First-principles data

Compound & Space group & System & Theory & Density of states within about 0.4 eV of the Fermi level [states/eV per atom] \\
\hline
RhCr2 & Fd-3m & point defect Ni_{Cr}, on 1 of 16 sublattice sites & DFT (PBEsol) & 0.943 \\
α-molybdenum diboride & - & - & r2SCAN meta-GGA & 0.468 \\
Nb2IrAl3 & P63/mmc & - & MS0 & 0.515 \\
SnMgS2 & Pmmm & point defect S_{i}[0], 24-atom supercell & r2SCAN meta-GGA & 0.012 \\